First-principles data

Calculations on the (210) surface of MnGaSi (space group Pnma) (no spin) with DFT-r2SCAN yield a surface energy of 1.7 J/m2.

Calculations on the Y6Fe3Ni(0001) surface (space group R-3m) with DFT-r2SCAN yield a surface energy of 0.8 J/m2.

With DFT-r2SCAN, we obtain for the TiVZn6(100) surface (space group Fm-3m) a surface energy of 1.5 J/m2.

Calculations on the (13-1) surface of NdTh2Sb3Te (space group Cc) with r2SCAN+rVV10 (remark: may be polar) yield a surface energy of 1.1 J/m2.

With DFT-r2SCAN, we obtain for the CuV8O20(10-1) surface (space group P2/m) a surface energy of 0.4 J/m2.

Calculations on the (11-20) surface of Y2BO3N (space group P3m1) with DFT-r2SCAN yield a surface energy of 1.1 J/m2.

Calculations on the (11-23) surface of Mg3MoN4 (space group P-6m2) with DFT-r2SCAN yield a surface energy of 1.8 J/m2.

Calculations on the Mn2Ni4Al3(110) surface (space group I4/mmm) with DFT-r2SCAN yield a surface energy of 1.7 J/m2.

Calculations on the (010) surface of LiCdBi (space group Pnma) with r2SCAN+rVV10 yield a surface energy of 0.5 J/m2.

With DFT-r2SCAN, we obtain for the ZrTiCr2Ge2(112) surface (space group I4mm) a surface energy of 1.5 J/m2.

With DFT-r2SCAN, we obtain for the MoMn(211) surface (space group Fd-3m) a surface energy of 2.5 J/m2.

With DFT-r2SCAN, we obtain for the Sr2MgGe2O7(101) surface (space group P-42_1m) a surface energy of 1.0 J/m2.